Calculated properties

Calculations on S on Ge's site next to interstitial O in diamond-cubic Ge in Fd-3m (at the measured lattice, charge 0, C1 symmetry) with r2SCAN yield a mean distance from O to 2 Ge neighbours (for the defect's O, 64-site cell, one k-point) of 1.773 Å, a mean distance from S to 2 Ge neighbours (for the defect's S, 64-site cell, one k-point) of 2.329 Å and a net spin moment of 0 μB.